| Formula | Symmetry | System | Method | Remark | Surface energy σ [J/m²] |
|---|---|---|---|---|---|
| MoTa₂W₄ | #166 | (112̄0) surface | r2SCAN | - | 3.31 |
| CuGa₃Sc₂ | #25 | (111) surface | r2SCAN | - | 1.22 |
| OZr₃ | #155 | (112̄3) surface | r2SCAN | - | 1.91 |
| Nb5Cu | Cmmm | (113) surface | r2SCAN | - | 2.14 |
| BiO2 | C2/c | (20-1) surface | r2SCAN+rVV10 | - | 1.12 |
| AsPt | #194 | (202̄1) surface | r2SCAN | - | 0.54 |
| TiSn2O6 | P-421m | (100) surface | r2SCAN | - | 1.25 |
| ordered Cd₀.₂Zn₀.₈O | #36 | (010) surface | r2SCAN | - | 1.04 |
| Br₉Nb₂S₄Tl₅ | #71 | (121) surface | r2SCAN+rVV10 | - | 0.27 |
| Ga₂InP₃ | #9 | (010) surface | r2SCAN | - | 0.82 |
| AgZn2GaSe4 | I-42m | (101) surface | r2SCAN+rVV10 | - | 0.59 |
| Cd2SiO4 | Pnma | (100) surface | r2SCAN | - | 0.79 |
| InSb2S4I | C2/m | (20-3) surface | r2SCAN | - | 0.11 |
| AgCuGeHgS₄ | #82 | (001) surface | r2SCAN+rVV10 | - | 0.47 |
| ordered Hg₀.₅Zn₀.₅Se | #122 | (102) surface | r2SCAN | - | 0.29 |
| Ga₂OSc₆ | #164 | (022̄1) surface | r2SCAN+rVV10 | - | 1.47 |
| Pt2MnSi | Cmcm | (110) surface | r2SCAN | - | 1.52 |
| LiHfAl6 | P4/mmm | (111) surface | r2SCAN | - | 1.26 |
| BSc₃Sn | #221 | (100) surface | r2SCAN+rVV10 | - | 1.58 |
| As₂MgSn₂ | #166 | (011̄8) surface | r2SCAN+rVV10 | - | 0.52 |
| CuO₆Ta₂ | #136 | (110) surface | r2SCAN | - | 0.99 |
| Ag₁₆O₄₈OsTa₁₅ | #148 | (011̄2) surface | r2SCAN | may be polar | 1.30 |
| Al₁₂Li | #139 | (321) surface | r2SCAN | - | 0.85 |
| ordered Ag₂ZnSiSe₃.₈₇₅S₀.₁₂₅ | #1 | (100) surface | r2SCAN | - | 0.32 |
| Ga₅O₈Zn | #216 | (111) surface | r2SCAN | - | 0.20 |
| Bi₃O₆Sm | #206 | (111) surface | r2SCAN | - | 0.50 |
| Al₈CoIn₃Sb₁₂ | #1 | (001) surface | r2SCAN+rVV10 | - | 0.77 |
| Mn₂Ni₄Zr₃ | #2 | (010) surface | r2SCAN | - | 2.14 |
| U8AlSb8Te7 | I4mm | (001) surface | r2SCAN+rVV10 | - | 0.52 |
| B₂CoMo | #62 | (210) surface, NM calculation | r2SCAN | - | 2.69 |
| CoFe₆ | #166 | (0001) surface | r2SCAN | - | 2.76 |
| La₂O₄SeSi | #57 | (100) surface | r2SCAN | - | 0.68 |